r2SCAN gives tetragonal HgKCsO₂ (I4mm, No. 107) a computed spin-orbit-corrected direct band-gap energy of 2.54 eV. r2SCAN+rVV10 predicts that orthorhombic Ra₄PoI₅ (Immm, No. 71) has a fraction of daylight transmitted by a 10-nm-thick film of 95 %, a spectral width of the indefinite-permittivity range of 0.51 eV and a mean imaginary part of the interband dielectric function from 800 to 2500 nm of 2.4.